DFT results

Q: What does r2SCAN+rVV10 give for rhombohedral TlAcTe2 [R-3m]?
A: The net magnetization is 0.00 μ_B/atom.

Task: estimate the r2SCAN+rVV10 result for Ca3HfBi5 [P63/mcm].
Answer: net magnetization 0.00 μ_B/atom

Q: What does r2SCAN+rVV10 give for rhombohedral Bi2SnTe4 [R-3m]?
A: The net magnetization is 0.00 μ_B/atom.

Q: What does r2SCAN+rVV10 give for tetragonal Rb4(N3)3I [P4/mbm]?
A: The net magnetization is 0.00 μ_B/atom.

Task: estimate the GGA-PBE result for SrPtS2 [C2/m].
Answer: net magnetization 0.00 μ_B/atom

Q: What does HSE06 give for orthorhombic Na2Ca3AuSb3 [Imm2]?
A: The net magnetization is 0.00 μ_B/atom.

Task: estimate the r²SCAN result for trigonal Cs2WO4 [P-3m1].
Answer: net magnetization 0.00 μ_B/atom

Q: What does r²SCAN give for Ga8S9 [P-3m1]?
A: The net magnetization is 0.00 μ_B/atom.

Task: estimate the r2SCAN+rVV10 result for ZrNBr [R-3m].
Answer: net magnetization 0.00 μ_B/atom

Q: What does r2SCAN+rVV10 give for rhombohedral LiScS2 [R-3m]?
A: The net magnetization is 0.00 μ_B/atom.

Task: estimate the rev-vdW-DF2 result for monoclinic ordered SrBiI0.5Cl0.5 [P2_1/m].
Answer: net magnetization 0.00 μ_B/atom

Q: What does HSE06 give for CdSb2O6 [P-31m]?
A: The net magnetization is 0.00 μ_B/atom.

Q: What does r2SCAN+rVV10 give for monoclinic CaHg2Cl4 [P2_1/c]?
A: The net magnetization is 0.00 μ_B/atom.

Q: What does r²SCAN give for YRhGa2 [Cmcm]?
A: The net magnetization is 0.00 μ_B/atom.

Task: estimate the r2SCAN+rVV10 result for orthorhombic SrSnGeSe4 [Ama2].
Answer: net magnetization 0.00 μ_B/atom

Task: estimate the PBE0 result for orthorhombic Ac2Zr3O9 [Pmma].
Answer: net magnetization 0.00 μ_B/atom